[r2SCAN+rVV10] indium tin sulfide (In2Sn2S5) [C2/m]: m_e* = 0.42 m₀
[r2SCAN+U] CaNi2O4 [P2/c]: m_e* = 2.30 m₀
[r2SCAN+U] Na2VSO4F3 [P-1]: m_e* = 38.00 m₀
[r2SCAN meta-GGA] Ca-Sn compound Ca3Sn2 [P4_32_12]: m_e* = 0.51 m₀